Computed values

r2SCAN+U+rVV10 run on CsMnCrBr₆ (R3, rhombohedral) finished: average electron effective mass = 0.72 m₀
r2SCAN run on PbMgO₃ (R3̄, rhombohedral) finished: average electron effective mass = 0.27 m₀
r2SCAN run on Ag₂Hg₉Sb₄I₈ (P4̄, tetragonal) finished: average electron effective mass = 0.13 m₀
r2SCAN run on Li₂GeO₃ (Cmc2₁, orthorhombic) finished: average electron effective mass = 0.54 m₀
r2SCAN run on Cu₂ZrS₃ (Pmma, orthorhombic) finished: average electron effective mass = 0.51 m₀
r2SCAN run on beta-GaS (P6₃/mmc, hexagonal) finished: average electron effective mass = 0.64 m₀
r2SCAN run on Ra₂Pb(BO₃)₂ (C2/m, monoclinic) finished: average electron effective mass = 0.89 m₀
r2SCAN+rVV10 run on ThSe₂ (Pnma, orthorhombic) finished: average electron effective mass = 0.74 m₀